Formula & Space group & System & Theory & Result \\
\hline
ZnIrFeHf & F$\bar{4}$3m & on the lattice of TiFeIrZn & MS-B86bl & magnetic moment 0.15 μB/atom \\
PbFCl-type LaSeF & - & - & r2SCAN meta-GGA & volume 20.6 Å³/atom \\